First-principles data

r2SCAN predicts that an O atom (bonded to 2 In and 2 Zn; 3.60 Å from the defect) at an O vacancy (charge 0; the missing O was bonded to 3 In; nearest metals In at 1.3 Å, In at 2.2 Å, In at 3.0 Å, Zn at 3.3 Å and In at 3.3 Å) in amorphous InGaZnO_x (In/Ga/Zn molar ratio 5/1/6) (remark: not checked against measurements; a learned potential made the glass; includes a lasting rearrangement of the glass; with the core hole its sign may differ) has an initial-state O 1s core-level shift (CLS) from the mean O binding energy in the defect-free film of -0.12 eV and a ΔE_B(O 1s, initial state) with respect to the same site in the defect-free cell of 0.10 eV. r2SCAN predicts that an O atom (bonded to 1 In, 2 Ga and 1 Zn; 3.18 Å from the defect) at an O vacancy holding one H (charge +1; as H on metal; the missing O was bonded to 2 In, 1 Ga and 1 Zn; nearest metals Zn at 1.8 Å, In at 2.0 Å, In at 2.1 Å, Ga at 2.8 Å and Ga at 3.5 Å) in amorphous In-Ga-Zn oxide (In:Ga:Zn = 3:1:2) (remark: not checked against measurements; a learned potential made the glass; without the cell's charged background, about 0.2 eV higher per unit of positive charge; with the core hole its sign may differ) has an initial-state O 1s core-level shift (CLS) from the mean O binding energy in the defect-free film of 0.60 eV and a ΔE_B(O 1s, initial state) with respect to the same site in the defect-free cell of -0.01 eV. r2SCAN predicts that an O atom (bonded to 1 In and 3 Zn; 1.80 Å from the defect) at interstitial H (charge -1; as a hydroxyl; nearest metals Zn at 2.2 Å, Zn at 2.4 Å, In at 2.6 Å, In at 2.6 Å and In at 2.7 Å) in amorphous InZnO_x (In/Zn = 1/1) (remark: not checked against measurements; a learned potential made the glass; metals trap two of the electrons, and in HSE06 such forms are almost never as stable as charge +1; includes a lasting rearrangement of the glass; without the cell's charged background, about 0.2 eV higher per unit of positive charge; with the core hole its sign may differ) has an initial-state O 1s core-level shift (CLS) from the mean O binding energy in the defect-free film of -0.22 eV and a ΔE_B(O 1s, initial state) with respect to the same site in the defect-free cell of -0.13 eV. r2SCAN predicts that an O atom (neighbours Zn at 1.95 Å (which has 4 O), Ga at 1.99 Å (5 O), In at 2.10 Å (5 O)) in amorphous InGaZnO_x (In/Ga/Zn molar ratio 4/2/3) (defect-free, quenched sample 2) (remark: not checked against measurements; a learned potential made the glass) has an initial-state O 1s core-level shift (CLS) from the mean O binding energy in the defect-free film of 0.22 eV. r2SCAN gives an O atom (bonded to 2 In and 2 Zn; to 2 In and 1 Zn without the defect; 3.38 Å from the defect) at an O vacancy (charge 0; the missing O was bonded to 1 In, 1 Ga and 2 Zn; nearest metals In at 1.6 Å, Zn at 1.8 Å, Ga at 2.3 Å, Zn at 2.8 Å and Ga at 3.4 Å) in amorphous InGaZnO4 quenched at 270 K/ps (remark: not checked against measurements; a learned potential made the glass; with the core hole its sign may differ) an initial-state O 1s core-level shift (CLS) from the mean O binding energy in the defect-free film of 0.20 eV and a ΔE_B(O 1s, initial state) with respect to the same site in the defect-free cell of 0.29 eV. r2SCAN gives an O atom (bonded to 2 In and 1 Ga; 3.89 Å from the defect) at an O vacancy (charge +2; the missing O was bonded to 2 In and 1 Ga; nearest metals Ga at 2.1 Å, In at 2.4 Å, In at 2.7 Å, Ga at 3.0 Å and Ga at 3.4 Å) in amorphous InGaO_x (In/Ga = 1/2) (remark: not checked against measurements; a learned potential made the glass; without the cell's charged background, about 0.2 eV higher per unit of positive charge; with the core hole its sign may differ) an initial-state O 1s core-level shift (CLS) from the mean O binding energy in the defect-free film of 0.08 eV and a ΔE_B(O 1s, initial state) with respect to the same site in the defect-free cell of 0.26 eV. r2SCAN gives an O atom (bonded to 4 Zn; 2.86 Å from the defect) at an O vacancy holding one H (charge +1; as H on metal; the missing O was bonded to 2 Ga and 2 Zn; nearest metals Ga at 1.8 Å, Ga at 2.3 Å, Zn at 2.3 Å, Zn at 2.5 Å and Zn at 3.2 Å) in amorphous InGaZnO_x (In/Ga/Zn molar ratio 1/3/6) (remark: not checked against measurements; a learned potential made the glass; without the cell's charged background, about 0.2 eV higher per unit of positive charge; with the core hole its sign may differ) an initial-state O 1s core-level shift (CLS) from the mean O binding energy in the defect-free film of -0.57 eV and a ΔE_B(O 1s, initial state) with respect to the same site in the defect-free cell of 0.01 eV. r2SCAN predicts that an O atom (bonded to 2 In and 2 Zn; 3.05 Å from the defect) at an O vacancy (charge 0; the missing O was bonded to 1 In, 1 Ga and 2 Zn; nearest metals Ga at 1.7 Å, In at 1.9 Å, Zn at 2.0 Å, Zn at 2.6 Å and Ga at 2.8 Å) in amorphous InGaZnO_x (In/Ga/Zn molar ratio 2/1/3) (remark: not checked against measurements; a learned potential made the glass; it may ionize in a larger cell; with the core hole its sign may differ) has an initial-state O 1s core-level shift (CLS) from the mean O binding energy in the defect-free film of -0.59 eV and a ΔE_B(O 1s, initial state) with respect to the same site in the defect-free cell of -0.14 eV. r2SCAN predicts that an O atom (bonded to 2 In and 2 Zn; 3.68 Å from the defect) at interstitial H (charge -1; as a hydroxyl; nearest metals In at 2.3 Å, Zn at 2.4 Å, Zn at 2.6 Å, In at 2.7 Å and Zn at 2.7 Å) in amorphous In-Zn oxide (In:Zn = 1:3) (remark: not checked against measurements; a learned potential made the glass; it may ionize in a larger cell; metals trap two of the electrons, and in HSE06 such forms are almost never as stable as charge +1; without the cell's charged background, about 0.2 eV higher per unit of positive charge; with the core hole its sign may differ) has an initial-state O 1s core-level shift (CLS) from the mean O binding energy in the defect-free film of 0.15 eV and a ΔE_B(O 1s, initial state) with respect to the same site in the defect-free cell of 0.22 eV. r2SCAN gives an O atom (of a hydroxyl; neighbours Ga at 2.06 Å (which has 5 O), Zn at 2.09 Å (5 O), Zn at 2.10 Å (4 O); H at 0.992 Å; 0.99 Å from the defect) at interstitial H (charge -1; as a hydroxyl; nearest metals Zn at 2.5 Å, Ga at 2.5 Å, In at 2.8 Å, Zn at 2.8 Å and In at 3.0 Å) in amorphous InGaZnO_x (In/Ga/Zn molar ratio 2/2/1) (remark: not checked against measurements; a learned potential made the glass; metals trap two of the electrons, and in HSE06 such forms are almost never as stable as charge +1; without the cell's charged background, about 0.2 eV higher per unit of positive charge; with the core hole its sign may differ) an initial-state O 1s core-level shift (CLS) from the mean O binding energy in the defect-free film of 0.62 eV and a ΔE_B(O 1s, initial state) with respect to the same site in the defect-free cell of 0.33 eV. r2SCAN predicts that an O atom (bonded to 2 In and 2 Ga; 2.97 Å from the defect) at an O vacancy (charge +2; the missing O was bonded to 3 In and 1 Ga; nearest metals Ga at 2.1 Å, In at 2.5 Å, In at 2.5 Å, In at 2.6 Å and Zn at 2.8 Å) in amorphous In-Ga-Zn oxide (In:Ga:Zn = 4:1:1) (remark: not checked against measurements; a learned potential made the glass; without the cell's charged background, about 0.2 eV higher per unit of positive charge; with the core hole its sign may differ) has an initial-state O 1s core-level shift (CLS) from the mean O binding energy in the defect-free film of 0.97 eV and a ΔE_B(O 1s, initial state) with respect to the same site in the defect-free cell of 0.39 eV. r2SCAN gives an O atom (neighbours Ga at 1.88 Å (which has 4 O), Ga at 1.98 Å (4 O), Zn at 2.03 Å (4 O); 2.73 Å from the defect) at interstitial H (charge -1; as H on metal; nearest metals Ga at 1.6 Å, Zn at 2.0 Å, Ga at 2.6 Å, Ga at 2.9 Å and Ga at 3.0 Å) in amorphous InGaZnO_x (In/Ga/Zn molar ratio 1/3/2) (remark: not checked against measurements; a learned potential made the glass; usually not the lowest form at this charge; without the cell's charged background, about 0.2 eV higher per unit of positive charge; with the core hole its sign may differ) an initial-state O 1s core-level shift (CLS) from the mean O binding energy in the defect-free film of 0.12 eV and a ΔE_B(O 1s, initial state) with respect to the same site in the defect-free cell of -0.45 eV. r2SCAN gives an O atom (bonded to 1 Ga and 2 Zn; 3.73 Å from the defect) at an O vacancy (charge 0; the missing O was bonded to 1 In, 1 Ga and 1 Zn; nearest metals Ga at 1.4 Å, Zn at 1.5 Å, In at 2.8 Å, Ga at 3.3 Å and Zn at 3.5 Å) in amorphous InGaZnO_x (In/Ga/Zn molar ratio 1/1/4) (remark: not checked against measurements; a learned potential made the glass; with the core hole its sign may differ) an initial-state O 1s core-level shift (CLS) from the mean O binding energy in the defect-free film of -0.66 eV and a ΔE_B(O 1s, initial state) with respect to the same site in the defect-free cell of -0.07 eV. r2SCAN predicts that an O vacancy holding one H (charge +1) in amorphous GaZnO_x (Ga/Zn = 5/1) (remark: not checked against measurements; a learned potential made the glass; without the cell's charged background, about 0.2 eV higher per unit of positive charge; with the core hole its sign may differ; some sites include a lasting rearrangement of the glass) has a mean of 6 per-site averages of the initial-state O 1s XPS binding energy shift for oxygen within 4 Å of the defect, with respect to the same atoms in its absence of 0.10 eV, a minimum over 6 defect sites of the mean initial-state O 1s core-level binding-energy shift of O atoms within 4 Å of the defect, relative to the same atoms without the defect of -0.04 eV and an initial-state ΔE_B(O 1s) (mean for the defect's O neighbors within 4 Å, referenced to the same atoms in the defect-free cell, highest of 6 sites) of 0.21 eV. r2SCAN gives an O atom (bonded to 1 In and 3 Zn; 3.71 Å from the defect) at an O vacancy (charge 0; the missing O was bonded to 3 In; nearest metals In at 1.8 Å, In at 1.9 Å, In at 2.3 Å, Zn at 3.1 Å and Zn at 3.2 Å) in amorphous InZnO_x (In/Zn = 1/5) (remark: not checked against measurements; a learned potential made the glass; with the core hole its sign may differ) an initial-state O 1s core-level shift (CLS) from the mean O binding energy in the defect-free film of -0.04 eV and a ΔE_B(O 1s, initial state) with respect to the same site in the defect-free cell of -0.12 eV. r2SCAN gives an O atom (bonded to 2 In and 1 Ga; 2.94 Å from the defect) at interstitial H (charge -1; as a hydroxyl; nearest metals Ga at 2.4 Å, In at 2.5 Å, In at 2.6 Å, Zn at 2.7 Å and In at 3.0 Å) in amorphous In-Ga-Zn oxide (In:Ga:Zn = 2:1:1) (remark: not checked against measurements; a learned potential made the glass; it may ionize in a larger cell; metals trap two of the electrons, and in HSE06 such forms are almost never as stable as charge +1; without the cell's charged background, about 0.2 eV higher per unit of positive charge; with the core hole its sign may differ) an initial-state O 1s core-level shift (CLS) from the mean O binding energy in the defect-free film of -0.01 eV and a ΔE_B(O 1s, initial state) with respect to the same site in the defect-free cell of -0.09 eV. r2SCAN predicts that an O atom (bonded to 1 In, 1 Ga and 1 Zn; 2.97 Å from the defect) at an O vacancy (charge 0; the missing O was bonded to 2 In, 1 Ga and 1 Zn; nearest metals Ga at 1.6 Å, In at 1.7 Å, Zn at 2.1 Å, In at 2.5 Å and In at 3.5 Å) in amorphous InGaZnO_x (In/Ga/Zn molar ratio 2/3/1) (remark: not checked against measurements; a learned potential made the glass; with the core hole its sign may differ) has an initial-state O 1s core-level shift (CLS) from the mean O binding energy in the defect-free film of -0.14 eV and a ΔE_B(O 1s, initial state) with respect to the same site in the defect-free cell of -0.16 eV. r2SCAN predicts that an O atom (bonded to 3 Zn; 3.26 Å from the defect) at an O vacancy holding one H (charge +1; as H on metal; the missing O was bonded to 4 Zn; nearest metals Zn at 1.7 Å, Zn at 2.1 Å, Zn at 2.7 Å, Zn at 2.7 Å and Ga at 3.2 Å) in amorphous GaZnO_x (Ga/Zn = 1/5) (remark: not checked against measurements; a learned potential made the glass; without the cell's charged background, about 0.2 eV higher per unit of positive charge; with the core hole its sign may differ) has an initial-state O 1s core-level shift (CLS) from the mean O binding energy in the defect-free film of -0.78 eV and a ΔE_B(O 1s, initial state) with respect to the same site in the defect-free cell of -0.06 eV. r2SCAN gives an O atom (bonded to 3 In; 3.81 Å from the defect) at an O vacancy holding two H (charge 0; as two H on metals; the missing O was bonded to 3 In and 1 Zn; nearest metals In at 1.9 Å, In at 2.5 Å, In at 2.5 Å, Zn at 2.6 Å and In at 3.6 Å) in amorphous InGaZnO_x (In/Ga/Zn molar ratio 5/1/3) (remark: not checked against measurements; a learned potential made the glass; with the core hole its sign may differ) an initial-state O 1s core-level shift (CLS) from the mean O binding energy in the defect-free film of -0.63 eV and a ΔE_B(O 1s, initial state) with respect to the same site in the defect-free cell of -0.11 eV. r2SCAN gives an O atom (bonded to 1 In and 2 Ga; 3.05 Å from the defect) at an O vacancy holding one H (charge -1; as H on metal; the missing O was bonded to 3 In and 1 Ga; nearest metals Ga at 2.0 Å, In at 2.3 Å, In at 2.3 Å, In at 2.8 Å and Zn at 3.5 Å) in amorphous InGaZnO_x (In/Ga/Zn molar ratio 3/2/1) (remark: not checked against measurements; a learned potential made the glass; it may ionize in a larger cell; metals trap two of the electrons, and in HSE06 such forms are almost never as stable as charge +1; includes a lasting rearrangement of the glass; without the cell's charged background, about 0.2 eV higher per unit of positive charge; with the core hole its sign may differ) an initial-state O 1s core-level shift (CLS) from the mean O binding energy in the defect-free film of 0.02 eV and a ΔE_B(O 1s, initial state) with respect to the same site in the defect-free cell of -0.37 eV. r2SCAN gives an O atom (bonded to 3 In; to 3 In and 1 Ga without the defect; 3.97 Å from the defect) at interstitial H (charge -1; as H on metal; nearest metals In at 1.9 Å, Ga at 2.4 Å, In at 2.6 Å, Ga at 2.9 Å and In at 3.0 Å) in amorphous InGaO_x (In/Ga = 2/1) (remark: not checked against measurements; a learned potential made the glass; usually not the lowest form at this charge; without the cell's charged background, about 0.2 eV higher per unit of positive charge; with the core hole its sign may differ) an initial-state O 1s core-level shift (CLS) from the mean O binding energy in the defect-free film of -0.16 eV and a ΔE_B(O 1s, initial state) with respect to the same site in the defect-free cell of -0.26 eV. r2SCAN gives an O atom (bonded to 2 In, 1 Ga and 1 Zn; 3.81 Å from the defect) at interstitial H (charge -1; as a hydroxyl; nearest metals Zn at 2.5 Å, In at 2.6 Å, In at 2.7 Å, In at 3.4 Å and In at 3.6 Å) in amorphous InGaZnO_x (In/Ga/Zn molar ratio 10/1/1) (remark: not checked against measurements; a learned potential made the glass; it may ionize in a larger cell; metals trap two of the electrons, and in HSE06 such forms are almost never as stable as charge +1; includes a lasting rearrangement of the glass; without the cell's charged background, about 0.2 eV higher per unit of positive charge; with the core hole its sign may differ) an initial-state O 1s core-level shift (CLS) from the mean O binding energy in the defect-free film of 0.35 eV and a ΔE_B(O 1s, initial state) with respect to the same site in the defect-free cell of 0.10 eV. r2SCAN predicts that an O atom (neighbours Ga at 1.95 Å (which has 4 O), In at 2.08 Å (6 O), In at 2.12 Å (5 O), Zn at 2.43 Å (4 O); 2.47 Å from the defect) at interstitial H (charge -1; as H on metal; nearest metals Zn at 1.7 Å, Ga at 1.7 Å, Zn at 2.9 Å, Zn at 3.0 Å and In at 3.3 Å) in amorphous InGaZnO_x (In/Ga/Zn molar ratio 1/1/2) (remark: not checked against measurements; a learned potential made the glass; usually not the lowest form at this charge; includes a lasting rearrangement of the glass; without the cell's charged background, about 0.2 eV higher per unit of positive charge; with the core hole its sign may differ) has an initial-state O 1s core-level shift (CLS) from the mean O binding energy in the defect-free film of -0.31 eV and a ΔE_B(O 1s, initial state) with respect to the same site in the defect-free cell of -0.85 eV. r2SCAN gives an O atom (bonded to 2 In, 1 Ga and 1 Zn; 2.27 Å from the defect) at interstitial H (charge +1; as a hydroxyl; nearest metals Ga at 2.3 Å, Zn at 2.4 Å, Ga at 2.5 Å, Ga at 2.9 Å and In at 3.3 Å) in amorphous InGaZnO_x (In/Ga/Zn molar ratio 2/1/2) (remark: not checked against measurements; a learned potential made the glass; includes a lasting rearrangement of the glass; without the cell's charged background, about 0.2 eV higher per unit of positive charge; with the core hole its sign may differ) an initial-state O 1s core-level shift (CLS) from the mean O binding energy in the defect-free film of 0.29 eV and a ΔE_B(O 1s, initial state) with respect to the same site in the defect-free cell of 0.04 eV.